crystal	case	theory	remark	transition-state destabilisation relative to the clean surface, both energies referenced to the gas (positive = less stable) [eV]
reaction MoHCp(CO)3* → MoH(CO)3* + (Cp)* on Mo(110) precovered with 9.1 NH per nm²	surface cell area 1.75 nm²	rev-vdW-DF2	this method missed its lab check on clean surfaces' barriers; the layer has a lower arrangement that the search missed; the barrier may be far too high, as the path may not begin at the reactant's lowest pose; only an estimate, as no saddle converged; the clean surface's value is doubtful	1.95
SiH2Cl2(ads) → SiHCl2(ads) + H(ads) over Cp-precovered (1.9 per nm²) Co/Si-terminated CoSi(100)	surface cell area 1.56 nm²	RPBE//rev-vdW-DF2	the clean surface's value is doubtful; the clean surface's cell may differ in width	-0.08
the reaction Al(CH3)2Cl* → Al(CH3)Cl* + CH3* on Al/Ni-terminated NiAl(110) precovered with 3.0 (EtCp) per nm²	1.64 nm² cell	rev-vdW-DF2	this method missed its lab check on clean surfaces' barriers; it binds differently on the clean surface; the clean surface's cell may differ in width	1.49
reaction Co(tmeda)Cl2* → Co(CH3N(CH3)CH2CHN(CH3)CH3)Cl2* + H* on Si-terminated CoSi2(111) precovered with 5.4 CH3 per nm²	1.49 nm² cell, tmeda: tetramethylethylenediamine	RPBE//rev-vdW-DF2	the surface itself rearranges; the clean surface was searched harder than the layer; only an estimate, as no saddle converged; the clean surface's value is doubtful	0.96